Calculated properties

hafnium nitride (Fm-3m), Zn dissolved, rich limits from the elemental reference phases or the onset of spontaneous vacancy formation, neglecting secondary compound phases by optB86b-vdW on r2SCAN geometries (remark: the same calculation in r2SCAN missed its lab check) -> equilibrium activation energy for diffusion by the Hf vacancy mechanism, relative to its most stable site (Hf-rich limit) 5.39 eV, equilibrium activation energy for diffusion by the N vacancy mechanism, relative to its most stable site (Hf-rich limit) 3.52 eV, equilibrium activation energy for diffusion by the Hf vacancy mechanism, relative to its most stable site (N-rich limit) 3.73 eV, equilibrium activation energy for diffusion by the N vacancy mechanism, relative to its most stable site (N-rich limit) 8.49 eV